Ga2SnBi2 [I4/mmm] was studied in r²SCAN, where its density of states within about 0.2 eV of the Fermi level equals 0.436 states/eV per atom. The (100) surface of MgLaIrGe2 [I-4m2] (10.4 Å film) was studied in optB86b-vdW, where its work function equals 3.85 eV. Within GAM, the (100) surface of Cd<sub>2</sub>HgTe<sub>3</sub> [#31] (9.2 Å film) is found to have an ionization potential of 5.08 eV. Co<sub>3</sub>CuRu [#160] was studied in GGA-PBEsol, where its density of states within about 0.2 eV of the Fermi level equals 1.121 states/eV per atom, its spin polarisation near the Fermi level equals -32.36 %, its shear modulus (Hill average) equals 106.7 GPa, its Young's modulus (Hill average) equals 276.9 GPa, its elastic constant C11 equals 414.1 GPa and its elastic constant C12 equals 166.6 GPa.